DFT results

- initially bare monoclinic HfO2(-111), then modified (added HBr: 0.8 per nm²), recoil ejection of HfBr from the surface, kick along the outward normal to the group HfBr as a whole with ligands that it shared with its neighbours, which has 6 Hf-O and 2 Br-Hf bonds to the surface and whose Hf lies 2.03 Å below the highest atom, 1.31 nm² cell at 0 K: DFT (r2SCAN) (remark: not checked against measurements) frozen-atom removal energy (to take neutral HfBr far away with every atom frozen) 23.80 eV